Computed values

## CuPaSe3Tl [Cmcm, orthorhombic]
r2SCAN+rVV10 results
average volume per atom: 26.3 Å^3/atom